According to LDA, Ge incorporated on the O sublattice in pyrite-type IrO2 (1-in-32 replacement) has a DOS near EF (about ±0.4 eV) of 0.596 states/eV per atom.
At the r²SCAN level, monoclinic ordered YNiAl1.5Ga0.5 [Cm, no. 8] shows a bulk modulus B of 97 GPa.
At the HISS level, Hf incorporated on the Zr sublattice in tetragonal ZrS [P4/nmm, no. 129] (1-in-16 replacement) shows a DOS near EF (about ±0.4 eV) of 0.457 states/eV per atom.
According to HSEsol, cubic Tl2GeF6(110) [Fm-3m, no. 225] (6.0 Å slab) has an electron affinity χ of 2.55 eV.